Computed values

Task: estimate the rev-vdW-DF2//r2SCAN+rVV10 result for the reaction Mo(cht)(CO)3 → Mo(cht)(CO)2* + CO (Mo(cht)(CO)3 = tricarbonyl(cycloheptatriene)molybdenum) at a full inhibitor layer of (dimethylamino)trimethylsilane (bound by SiMe3(NMe2) + H* → SiC3H9* + C2H7N; 2.8 per nm²), less one molecule per cell, on a-SiO2 with an OH site density of 4.1 sites/nm² (simulation cell cross-section 1.45 nm²) (remark: not checked against measurements; from a constrained structure, not a true saddle; one patch of a glass that a learned potential made; the slab has a lower form).
Answer: saddle-point energy relative to the isolated reactants 1.40 eV, activation barrier from the adsorbed state 2.09 eV and change in transition-state energy due to the inhibitor (inhibited − uninhibited, most favorable site on each) 0.58 eV

Task: estimate the optB88-vdW//r2SCAN+rVV10 result for the reaction RuO4 → RuO4* (in which the surface's Si-N bond parts) at a full inhibitor layer of butyltrihydroxysilane (bound by Si(nBu)(OH)3 + NH2* → SiC4H11O3* + NH3; 3.4 per nm²), less one molecule per cell, on amorphous Si3N4 with 4.3×10¹⁴ cm⁻² NH2 and 4.3×10¹⁴ cm⁻² NH (simulation cell cross-section 1.16 nm²) (remark: not checked against measurements; a structure isn't fully relaxed; from a constrained structure, not a true saddle; its edge-sharing tetrahedra may be unusually reactive; one patch of a glass that a learned potential made; other bonds change too; the reference layer relaxed to a lower form; the slab has a lower form).
Answer: saddle-point energy relative to the isolated reactants 3.60 eV, activation barrier from the adsorbed state 4.55 eV and change in transition-state energy due to the inhibitor (inhibited − uninhibited, most favorable site on each) 3.41 eV

Q: What does r2SCAN+rVV10 give for the reaction Ga-O + H2 → Ga-H + H-O of one molecule with one Ga-O bond in InGaZnO4 in the amorphous state (3-bond average, typical sites) (remark: barely checked against measurements; a learned potential made the glass; probably about 0.2 eV too low, to judge by coupled cluster on molecules; the search is unsure in glasses with a metal; reducing the cations instead may be far more favourable; at some sites the attacked bond doesn't fully break)?
A: The relative TS energy ΔETS (w.r.t. the gas-phase reactant and guest-free glass) is 2.10 eV.

Task: estimate the HSE06-D3(BJ)//r2SCAN+rVV10 result for the reaction [C5H7O2]* + Ru(tmm)(CO)3 → [C5H7O2]Ru(tmm)(CO)2* + CO (Ru(tmm)(CO)3 = tricarbonyl(trimethylenemethane)ruthenium) at a full inhibitor layer of acetylacetone (enol) (bound by Hacac + OH* → C5H7O2* + H2O; 2.8 per nm²) on wurtzite CoO(0001) with 5.7 bridging OH per nm² (a model of cobalt's native oxide) (1.40 nm² cell) (remark: not checked against measurements; from a constrained structure, not a true saddle; other bonds change too).
Answer: saddle-point energy relative to the isolated reactants 4.31 eV and activation barrier from the adsorbed state 4.84 eV

Task: estimate the rev-vdW-DF2//r2SCAN+rVV10 result for the reaction [C5HF6O2]* + MoCl5 → Cl* + [C5HF6O2]MoCl4* at a full inhibitor layer of hexafluoroacetylacetone (enol) (bound by Hhfac → C5HO2F6* + ½ H2; 2.8 per nm²) on TiN(100) (clean surface) (simulation cell cross-section 1.78 nm²) (remark: not checked against measurements; from a constrained structure, not a true saddle).
Answer: saddle-point energy relative to the isolated reactants 3.10 eV

Task: estimate the HSE06-D3(BJ)//r2SCAN+rVV10 result for the reaction Hf(NMe2)4 → Hf(NMe2)3* + NMe2* (Hf(NMe2)4 = tetrakis(dimethylamido)hafnium) at a full inhibitor layer of 3-hexyne (bound by hexyne + H* → C6H11*; 2.8 per nm²) on Cu2O(100) with 5.6 bridging OH per nm² (a model of copper's native oxide) (1.43 nm² cell) (remark: not checked against measurements; a higher saddle may lie on the way; an unconfirmed saddle).
Answer: saddle-point energy relative to the isolated reactants 2.34 eV and activation barrier from the adsorbed state 2.94 eV

Q: What does rev-vdW-DF2 on r2SCAN+rVV10 geometries give for the reaction Al-O + H2 → Al-H + H-O of one molecule with one Al-O bond in amorphous Al2O3 (at one 1.78 Å bond picked as typical, with the attacked Al bonded to 5 O, and the leaving O to 3 Al at angles of 129° and 136° to the bond) (remark: barely checked against measurements; a learned potential made the glass; other bonds change too; probably about 0.2 eV too low, to judge by coupled cluster on molecules; the search is unsure in glasses with a metal; the attacked bond doesn't fully break; a higher saddle may lie on the way)?
A: The relative TS energy ΔETS (w.r.t. the gas-phase reactant and guest-free glass) is 2.89 eV and the energy barrier relative to the most stable pre-reaction complex at the bond is 2.58 eV.

Task: estimate the rev-vdW-DF2//r2SCAN+rVV10 result for the reaction Hf(NMe2)4 → C8H23HfN4* + H* (by C-H scission; Hf(NMe2)4 = tetrakis(dimethylamido)hafnium) at a full inhibitor layer of 2,2,6,6-tetramethyl-3,5-heptanedione (enol) (bound by Hthd → C11H19O2* + ½ H2; 1.9 per nm²) on bare (0001) face of ruthenium (simulation cell cross-section 1.57 nm²) (remark: not checked against measurements).
Answer: saddle-point energy relative to the isolated reactants 1.00 eV, activation barrier from the adsorbed state 1.56 eV and change in transition-state energy due to the inhibitor (inhibited − uninhibited, most favorable site on each) 3.83 eV

Q: What does ωB97M-V//r2SCAN+rVV10 give for the reaction O-[C4H12NSi]* + Zr(NMe2)4 → O-Zr(NMe2)3* + [C4H12NSi]NMe2* (Zr(NMe2)4 = tetrakis(dimethylamido)zirconium) at a full inhibitor layer of bis(dimethylamino)dimethylsilane (bound by SiMe2(NMe2)2 + H* → SiC4H12N* + C2H7N; 2.3 per nm²), less one molecule per cell, on hydroxylated monoclinic ZrO2(-111), with 4.5 bridging OH per nm² (1.33 nm² cell) (remark: not checked against measurements; an unconfirmed saddle)?
A: The saddle-point energy relative to the isolated reactants is 1.70 eV and the activation barrier from the adsorbed state is 4.06 eV.

Q: What does rev-vdW-DF2//r2SCAN+rVV10 give for the reaction MoO2Cl2 → MoO2Cl* + Cl* at a full inhibitor layer of N,N-dimethylaniline (bound by PhNMe2 → C8H10N* + ½ H2; 2.0 per nm²), less one molecule per cell, on bare (110) face of molybdenum (simulation cell cross-section 1.54 nm²) (remark: not checked against measurements; a lower path may exist; its electronic state is in doubt; the top may be a constrained point on the way into the layer)?
A: The saddle-point energy relative to the isolated reactants is -0.75 eV.

Q: What does HSE06-D3(BJ)//r2SCAN+rVV10 give for the reaction O-H* + Ru(tmm)(CO)3 → O-Ru(CO)3(tmm·H)* (Ru(tmm)(CO)3 = tricarbonyl(trimethylenemethane)ruthenium) at a full inhibitor layer of 3-hexyne (bound by hexyne + H* → C6H11*; 2.5 per nm²), less one molecule per cell, on amorphous HfO2 with 6.7 OH per nm² (1.19 nm² cell) (remark: not checked against measurements; from a constrained structure, not a true saddle; one patch of a glass that a learned potential made; the true top may be higher)?
A: The saddle-point energy relative to the isolated reactants is 0.59 eV, the activation barrier from the adsorbed state is 1.49 eV and the change in transition-state energy due to the inhibitor (inhibited − uninhibited, most favorable site on each) is 0.19 eV.

Task: estimate the rev-vdW-DF2 on r2SCAN+rVV10 geometries result for the reaction Si-H + H2 → Si-H + H2 of one molecule with one Si-H bond in hydrogenated amorphous silicon carbonitride (SiCN:H) with 39% H (modelled as Si36N22C28H54) (mean over 3 typical bonds) (remark: barely checked against measurements; the glass is a bond-switching model; probably about 0.2 eV too low, to judge by coupled cluster on molecules).
Answer: relative TS energy ΔETS (w.r.t. the gas-phase reactant and guest-free glass) 2.49 eV and energy barrier relative to the most stable pre-reaction complex at the bond 2.56 eV

Task: estimate the r2SCAN+rVV10 result for the reaction Si-O + H2O → Si-OH + H-O of one molecule with one Si-O bond in a-SiO_x with x = 1.5 (simulation cell: Si44O66) (for one 1.63 Å Si–O bond selected for low product energy, attacked Si coordinated by 4 O, leaving O by 2 Si, Si–O–Si angle 153°) (remark: barely checked against measurements; the glass is a bond-switching model; probably about 0.2 eV too low, to judge by coupled cluster on molecules).
Answer: relative TS energy ΔETS (w.r.t. the gas-phase reactant and guest-free glass) 0.85 eV and energy barrier relative to the most stable pre-reaction complex at the bond 1.50 eV

Task: estimate the ωB97M-V//r2SCAN+rVV10 result for the reaction O-H* + MoO2Cl2 → O-MoO2Cl* + HCl (first ligand exchange) on anatase TiO2(001) with a terminal hydroxyl coverage of 4.7 OH/nm² (periodic surface cell, 1.28 nm²) (remark: r2SCAN+rVV10 missed its lab check on barriers).
Answer: energy of the transition state above the separated reactants -0.33 eV and reverse reaction barrier relative to the adsorbed product state 0.24 eV

Task: estimate the rev-vdW-DF2//r2SCAN+rVV10 result for the reaction [C4H9S]* + Ru(tmm)(CO)3 → [C4H9S]Ru(tmm)(CO)2* + CO (Ru(tmm)(CO)3 = tricarbonyl(trimethylenemethane)ruthenium) at a full inhibitor layer of butanethiol (bound by BuSH + OH* → C4H9S* + H2O; 3.8 per nm²) on amorphous-like RuO2 layer on Ru(0001) with 3.8 surface OH per nm² (modelling Ru's native oxide) (simulation cell cross-section 1.57 nm²) (remark: not checked against measurements; its electronic state is in doubt; one patch of a glass that a learned potential made).
Answer: saddle-point energy relative to the isolated reactants 1.42 eV, activation barrier from the adsorbed state 1.96 eV, energy change of reaction from isolated reactants to adsorbed products 1.38 eV and reaction energy between isolated reactants and isolated products 1.47 eV

Q: What does r2SCAN+rVV10 give for the reaction HfCpCl3 → HfCl3* + C5H5* (HfCpCl3 = trichloro(cyclopentadienyl)hafnium) on bare C54 TiSi2(001) surface (simulation cell cross-section 1.57 nm²) (remark: this method missed its lab check on barriers; a higher saddle may lie on the way; other bonds change too; the slab has a lower form)?
A: The saddle-point energy relative to the isolated reactants is -2.46 eV.

Task: estimate the rev-vdW-DF2//r2SCAN+rVV10 result for the reaction MoF6 → MoF5* + F* at a full inhibitor layer of bis(dimethylamino)dimethylsilane (bound by SiMe2(NMe2)2 → SiC4H12N* + C2H6N*; 1.3 per nm²), less one molecule per cell, on bare W(110) (1.48 nm² cell) (remark: not checked against measurements; from a constrained structure, not a true saddle).
Answer: saddle-point energy relative to the isolated reactants -3.63 eV and change in transition-state energy due to the inhibitor (inhibited − uninhibited, most favorable site on each) -1.03 eV

Task: estimate the r2SCAN+rVV10 result for the reaction Si-N + H2O → Si-OH + H-N of one molecule with one Si-N bond in amorphous hydrogenated silicon nitride (SiN:H) with 20 atomic percent hydrogen (simulation cell Si44N62H26) (single typical site: bond length 1.76 Å, Si under attack with 4 N neighbors, departing N with 3 Si neighbors and angles to the bond of 120° and 122°) (remark: barely checked against measurements; the glass is a bond-switching model; probably about 0.2 eV too low, to judge by coupled cluster on molecules; the attacked bond doesn't fully break).
Answer: relative TS energy ΔETS (w.r.t. the gas-phase reactant and guest-free glass) 1.78 eV and energy barrier relative to the most stable pre-reaction complex at the bond 2.15 eV

Q: What does rev-vdW-DF2//r2SCAN+rVV10 give for the reaction O-H* + HfCp(OMe)3 → O-Hf(OMe)3* + CpH (HfCp(OMe)3 = (cyclopentadienyl)trimethoxohafnium) on amorphous Ta2O5 with 4.7 OH per nm² (1.27 nm² cell) (remark: r2SCAN+rVV10 missed its lab check on barriers; one patch of a glass that a learned potential made; the slab has a lower form)?
A: The saddle-point energy relative to the isolated reactants is -0.99 eV.

Task: estimate the r2SCAN+rVV10 result for the reaction O-H* + MoO2Cl2 → O-MoO2Cl* + HCl at a full inhibitor layer of ethanol (bound by EtOH + OH* → C2H5O* + H2O; 3.4 per nm²) on a-WO3 with 4.1 OH/nm² (W native oxide model) (simulation cell cross-section 1.46 nm²) (remark: not checked against measurements; one patch of a glass that a learned potential made).
Answer: saddle-point energy relative to the isolated reactants 0.33 eV, activation barrier from the adsorbed state 1.09 eV, change in transition-state energy due to the inhibitor (inhibited − uninhibited, most favorable site on each) 0.62 eV, energy change of reaction from isolated reactants to adsorbed products -0.03 eV and reaction energy between isolated reactants and isolated products 0.31 eV

Task: estimate the r2SCAN+rVV10 result for the reaction P-O + H2 → P-H + H-O of one molecule with one P-O bond in B- and P-doped silica glass with B:P:Si = 3:2:14 (simulated as Si28B6P4O75) (for one 1.56 Å bond taken as typical, with O (linking 1 P and 1 Si at 147°) displaced from the attacked P (4-fold coordinated by O)) (remark: barely checked against measurements; the glass is a bond-switching model; probably about 0.2 eV too low, to judge by coupled cluster on molecules; the highest of 2 saddles; the H passes by way of another atom; a higher saddle may lie on the way).
Answer: relative TS energy ΔETS (w.r.t. the gas-phase reactant and guest-free glass) 2.18 eV and energy barrier relative to the most stable pre-reaction complex at the bond 2.30 eV

Q: What does r2SCAN+rVV10 give for the reaction Si-CH3 + HCl → Si-Cl + CH4 of one molecule with one Si-CH3 bond in OSG (SiCOH) with one methyl group per Si atom (modeled as Si22C22O33H66) (a single typical 1.84 Å bond between the attacked Si (bound to 3 O, 1 C) and the leaving C (bound to 3 H, 1 Si, angles to the bond 111°, 111°, 111°)) (remark: barely checked against measurements; the glass is a bond-switching model; probably about 0.2 eV too low, to judge by coupled cluster on molecules)?
A: The relative TS energy ΔETS (w.r.t. the gas-phase reactant and guest-free glass) is 1.60 eV and the energy barrier relative to the most stable pre-reaction complex at the bond is 2.09 eV.

Q: What does rev-vdW-DF2//r2SCAN+rVV10 give for the reaction Ru(dmbd)(CO)3 → Ru(CO)3* + dmbd* (Ru(dmbd)(CO)3 = tricarbonyl(2,3-dimethylbutadiene)ruthenium) at a full inhibitor layer of butylphosphonic acid (bound by BuPO3H2 → PC4H10O3* + ½ H2; 5.4 per nm²) on bare (111) face of copper (simulation cell cross-section 1.48 nm²) (remark: not checked against measurements; a surface atom is drawn up, over an unknown barrier; its electronic state is in doubt; the top may be a constrained point on the way into the layer)?
A: The saddle-point energy relative to the isolated reactants is 3.22 eV.

Q: What does r2SCAN on r2SCAN+rVV10 geometries give for the reaction Si-F + NH3 → Si-NH2 + HF of one molecule with one Si-F bond in FSG (SiOF) with 7 at.% F (modeled as Si36F8O68) (3-bond average, typical sites) (remark: barely checked against measurements; the glass is a bond-switching model; probably about 0.2 eV too low, to judge by coupled cluster on molecules)?
A: The relative TS energy ΔETS (w.r.t. the gas-phase reactant and guest-free glass) is 1.06 eV and the energy barrier relative to the most stable pre-reaction complex at the bond is 1.31 eV.